DFT results

beta-Ga2O3 (C2/m), Ca on Ga's site next to Zr on Ga's site, charge +1, spin 1/2, on the Ga site with 6 O at a mean 2.00 Å and the Ga site with 6 O at a mean 2.00 Å, about C1 symmetry, nucleus: Zr with 6 O at 1.96 to 2.18 Å, part of the defect, 5.15 Å from the atom with the most spin
functional: HSE06
remark: the isotropic part lacks core polarization
anisotropic component (A∥ − A_iso)/2 of the ⁹¹Zr hyperfine tensor: -0.04 MHz

monoclinic HfO₂ (P2₁/c, No. 14), zirconium–yttrium complex (Zr_{Hf}–Y_{Hf}), charge -1, atom: Zr with 7 O at 1.99 to 2.27 Å, part of the defect
functional: HSE06 ΔSCF on r2SCAN geometries
remark: such values missed their lab check, which had only other elements
ΔE_B(Zr 3d) relative to Zr_Hf (q = 0): -0.33 eV

the aqueous cleavage of the Ge-Ge bond of Ge(GeH3)3-GeH3 (a cluster model of germanium) by water (helped by H3PO4), 3 further explicit waters, etchant at 1 mol/L, direct path with no adduct
functional: r2SCAN-D4/SMD//B3LYP-D4
remark: this method missed its lab check; the change with temperature is unreliable; ωB97M-V's barriers for Ge and SiGe are far above those from measured etch rates
log10 of the pseudo-first-order Eyring rate constant per bond in s⁻¹ at 80 °C and 1 mol/L etchant: -15.6
log10 of the pseudo-first-order Eyring rate constant per bond in s⁻¹ at 160 °C and 1 mol/L etchant: -12.1

amorphous Y2O3, one H2 molecule, at one cell's bottleneck, in a ring of 5 Y and 5 O atoms, centred 1.3 Å from the nearest atom of the undisturbed glass, closest contact H to O 1.81 Å
functional: rev-vdW-DF2 on r2SCAN+rVV10 geometries
remark: not checked against measurements; a learned potential made the glass; bonds of the glass change; for the intact gas, which may also react with the glass
energy barrier for permeation from the gas phase to the highest saddle point on the most favourable path through the glass: 1.59 eV
E_a for diffusion (highest transition state on the easiest route through the glass vs. the most stable site): 1.59 eV

Si diffusion along the coincidence interface of Rh(111) with Si-terminated 3C-SiC(111), matched at 4:3 surface cells, rotated by 30°, SiC strained by 0.7% and 0.7%
functional: PBEsol
remark: the same calculation in r2SCAN missed its lab check; an idealized interface
segregation energy referenced to the solute's lowest-energy site in bulk Rh (negative values favor segregation): -0.07 eV

a-InGaZnO (In:Ga:Zn = 3:1:1), In atom (bonded to 5 O and 1 H; to 5 O without the defect; 2.20 Å from the defect) at interstitial H (charge -1; as H on metal; nearest metals In at 1.9 Å, In at 2.2 Å, Ga at 2.8 Å, Zn at 2.9 Å and In at 2.9 Å)
functional: r2SCAN
remark: such values missed their lab check, which had only other elements; a learned potential made the glass; usually not the lowest form at this charge
C_Q(¹¹⁵In): -252 MHz
η_Q: 0.71

CdTe:Al (F-43m, N_Al = 9.0×10²⁰ cm⁻³, 6.25% of Cd sites), without spin-orbit coupling, r2SCAN+rVV10 cell size and shape kept as before doping, periodically spaced neutral dopants
functional: r2SCAN
remark: the same calculation in HSE06 missed its lab check
computed Δ(E_C − E_V) on doping for the host-like band edges: -0.021 eV

wurtzite GaN (P63mc), B on Ga's site next to Mn on Ga's site, charge 0, spin 2, about C1 symmetry, nucleus: Ga with 4 N at 1.92 to 1.95 Å, 3.2 Å from the atom with the most spin
functional: r2SCAN on HSE06 geometries
⁶⁹Ga quadrupole coupling constant: 1.14 MHz
spin-up minus spin-down electron count in the atom's Voronoi cell: 0.010 electrons

initially clean ZrN(100) after adsorption of 2.4 S atoms per nm², simulation cell with a 0.84 nm² cross-section parallel to the surface
functional: r2SCAN+rVV10
work function (WF): 4.77 eV
change in work function from the unmodified surface: 2.49 eV

CH₃O adsorbate on Ir(111) precovered with acetylacetonate (acac) at an areal density of 1.9 nm⁻², 1.61 nm² cell, acac: acetylacetonate
functional: rev-vdW-DF2
net atoms-in-molecules (AIM) charge of the adsorbate: -0.43 e
adsorbate-induced work function change: -0.01 eV
wavenumber of the stiffest harmonic adsorbate mode: 2909 cm⁻¹

reaction Al(hfac)Cl2* → Al(hfac)Cl* + Cl* on Al/Cu-terminated θ-CuAl2(101), hfac: hexafluoroacetylacetonate
functional: optB88-vdW//rev-vdW-DF2
remark: the same calculation in rev-vdW-DF2 missed its lab check; an earlier saddle may be higher
transition-state energy relative to the gas-phase reactant: -1.61 eV

the reaction SiF2CH3* → SiFCH3* + F* on Pt(111)
functional: harmonic transition-state theory on RPBE//rev-vdW-DF2
log10 k_f(200 °C) in s⁻¹: -5.7
log10 k_f(300 °C) in s⁻¹: -2.5
log10 k_f(400 °C) in s⁻¹: -0.2
300 °C reverse rate constant per site at unit coverages, log10(k/s⁻¹): 10.6